Simulation summary

| crystal | space group | system | functional | calculated band gap [eV] |
|---|---|---|---|---|
| Rb2HgGeSe4 | I-4, tetragonal | - | N12-SX | 1.91 |
| MnNi4 | C2/m, monoclinic | - | r2SCAN | 0.00 |
| Al2SnI2Br4 | P1, triclinic | - | GW (G0W0 from PBEsol) | 3.72 |
| La3In2 | - | (010) surface slab, around 7 Å in thickness | HSE06 | 0.00 |
| Ti2Al5 | C2/m, monoclinic | (100) face, 5.7 Å thick layer | r²SCAN-L | 0.00 |
| CsCl-type LuCd | Pm-3m | (110) surface, 10.2 Å film | HSE06 | 0.00 |
| V5CoPt4 | P4/mmm | (110) surface, 7.5 Å film | HSE06 | 0.00 |
| ordered Ta0.125Nb0.875 | I4/mmm, tetragonal | (100) face, 4.6 Å thick layer | HSE06 | 0.00 |